Computed values

Ba<sub>8</sub>Zn<sub>7</sub>TcC<sub>8</sub>O<sub>24</sub>F<sub>16</sub> (space group Pm) was studied in r2SCAN, where its formation energy equals -2.5 eV per atom. Within r2SCAN+rVV10, La<sub>2</sub>C<sub>2</sub>Te (space group C2/c) is found to have a formation energy of -1.0 eV per atom. Within optB86b-vdW, TiNF (space group Pmmn) is found to have a formation energy of -2.4 eV per atom. Zr<sub>8</sub>Ge<sub>7</sub>MoO<sub>32</sub> (space group I-4) was studied in PBEsol, where its formation energy equals -2.6 eV per atom. MoW<sub>3</sub>Se<sub>8</sub> (space group P-6m2) was studied in optB86b-vdW, where its formation energy equals -0.6 eV per atom. Within r2SCAN, In<sub>31</sub>CuO<sub>32</sub> (space group I4mm) is found to have a formation energy of -1.5 eV per atom. SnAl<sub>4</sub>Sb<sub>2</sub>Te (space group I-42m) was studied in HSE06+D3, where its formation energy equals -0.1 eV per atom. Within r2SCAN, DyNi4P3 (space group P4/mmm) is found to have a formation energy of -0.9 eV per atom. Within r2SCAN+rVV10, InSbSe (space group C2/m) is found to have a formation energy of -0.2 eV per atom. Within r2SCAN+U, Fe<sub>3</sub>CuSr<sub>4</sub>O<sub>12</sub> (space group P4/mmm) is found to have a formation energy of -2.1 eV per atom. Within r2SCAN, AlTiZr<sub>2</sub> (space group Fm-3m) is found to have a formation energy of -0.2 eV per atom. Within r2SCAN+D4, MoCu<sub>2</sub>Se<sub>4</sub> (space group I-42m) is found to have a formation energy of -0.4 eV per atom.